DFT results

the (001) AlCu2Ag surface [Pmmn] (14.0 Å thick) was studied in vdW-DF-C09, where its specific surface energy equals 1.53 J m⁻².
Within PBEsol, the (10-10) Zn2CdSe3 surface [P31m] (18.4 Å thick) is found to have a specific surface energy of 0.32 J m⁻².
Within r2SCAN+rVV10, the (11-20) Y2CN2O2 surface [P-3m1] (3.7 Å thick) is found to have a specific surface energy of 1.09 J m⁻².
the (110) Ir5MoV4 surface [P4/mmm] (5.8 Å thick) was studied in r2SCAN+SOC (remark: doubtful: it includes the strain energy of another functional's geometry), where its specific surface energy equals 3.28 J m⁻².
Within HSE06, the (001) surface of CuPtSb [Cmce] (12.9 Å film) (remark: doubtful: it includes the strain energy of another functional's geometry) is found to have a specific surface energy of 1.24 J m⁻².
the (11-20) InCu2Mg surface [P63/mmc] (10.9 Å thick) was studied in LDA (remark: doubtful: it includes the strain energy of another functional's geometry), where its specific surface energy equals 1.26 J m⁻².
the (10-11) hexagonal La2O3 surface [P-3m1] (8.9 Å thick) was studied in HSE06, where its specific surface energy equals 1.12 J m⁻².
Within PBEsol, the (10-10) MgZn2-type EuMg2 surface (5.4 Å thick) is found to have a specific surface energy of 0.72 J m⁻².
the (100) PtRhW surface [Imm2] (4.1 Å thick) was studied in PBEsol, where its specific surface energy equals 2.97 J m⁻².
Within PBEsol, the (010) YBa2S3 surface [C2/m] (18.9 Å thick) is found to have a specific surface energy of 0.95 J m⁻².
the (10-10) Al5Si surface [P-62m] (8.4 Å thick) was studied in HSE12s (remark: doubtful: it includes the strain energy of another functional's geometry), where its specific surface energy equals 1.02 J m⁻².
the (010) LuHOSe surface [P21/m] (7.8 Å thick) was studied in SCAN (remark: doubtful: it includes the strain energy of another functional's geometry), where its specific surface energy equals 0.70 J m⁻².
Within PBEsol, the (001) TcSr2O4 surface [I4/mmm] (19.2 Å thick) is found to have a specific surface energy of 0.79 J m⁻².
the (101) SnBa4P surface [P4/mmm] (18.2 Å thick) was studied in PBEsol, where its specific surface energy equals 0.36 J m⁻².
Within LDA, the (10-10) surface of δ-Pd2Al3 [P-3m1] (18.2 Å film) (remark: doubtful: it includes the strain energy of another functional's geometry) is found to have a specific surface energy of 2.07 J m⁻².
the (100) SnHfSc surface [P4/nmm] (10.5 Å thick) was studied in r2SCAN, where its specific surface energy equals 1.67 J m⁻².
Within HSE06, the (010) ZnHgCdSe3 surface [Cm] (4.2 Å thick) is found to have a specific surface energy of 0.20 J m⁻².
the (010) In3Se4 surface [C2/m] (9.9 Å thick) was studied in HISS (remark: doubtful: it includes the strain energy of another functional's geometry), where its specific surface energy equals 0.19 J m⁻².
Within r2SCAN+D3(BJ)+SOC, the (10-10) Sr6SiSn2 surface [P-62m] (14.9 Å thick) (remark: doubtful: it includes the strain energy of another functional's geometry) is found to have a specific surface energy of 0.73 J m⁻².
the (110) RhZrAs surface [F-43m] (8.5 Å thick) was studied in WC (remark: doubtful: it includes the strain energy of another functional's geometry), where its specific surface energy equals 1.93 J m⁻².
Within HSEsol, the (10-10) GaMn3Hf2 surface [P63/mmc] (12.7 Å thick) (remark: doubtful: it includes the strain energy of another functional's geometry) is found to have a specific surface energy of -2.07 J m⁻².
The (010) surface of PbSnS2 [Pmmn] (8.8 Å film) was studied in PBEsol, where its specific surface energy equals 0.28 J m⁻².
Measurements on Co (phase not stated) find a mean surface energy of 1.95 J/m² (at melting point). the (0001) Co surface [R-3m] (22.6 Å thick) was studied in PBEsol, where its specific surface energy equals 2.57 J m⁻².
the (100) NiSrSi3 surface [I4mm] (6.2 Å thick) was studied in LDA (remark: doubtful: it includes the strain energy of another functional's geometry), where its specific surface energy equals 1.22 J m⁻².